Simulation summary

1. Ru(Me-amd)2(CO)2 adsorbed on Ru(0001) precovered with 5.0 CH3 per nm², 1.59 nm² cell, Me-amd: N,N'-dimethylacetamidinate: optB88-vdW//rev-vdW-DF2 (remark: the same calculation in rev-vdW-DF2 missed its lab check on clean surfaces; it binds differently on the clean surface) change in adsorbate binding energy from the clean surface (positive = weakened, negative = strengthened) 2.17 eV